{"compound": "an S vacancy near the interface of h-BN on monolayer MoS2", "system": "1.5 Å into the monolayer MoS2 from interface 2, at a site bonded to 3 Mo", "method": "HSE06+D3(BJ)", "remark": "one site in one model; shallow levels aren't counted; includes a wider rearrangement of the stack; a broken-symmetry spin state", "lowest-energy charge state when the Fermi level lies at the monolayer MoS2 valence-band edge [e]": 1, "thermodynamically stable charge state q at E_F = E_c of monolayer MoS2 [e]": -1}
{"compound": "two-Hf-backed O dangling-bond trap near the amorphous HfO2/single-layer MoS2 interface", "system": "1.2 angstroms inside the HfO2 (amorphous) from interface 1", "method": "HISS", "remark": "one site in one model; shallow levels aren't counted", "lowest-energy charge state when the Fermi level lies at the monolayer MoS2 valence-band edge [e]": 1, "thermodynamically stable charge state q at E_F = E_c of monolayer MoS2 [e]": -1}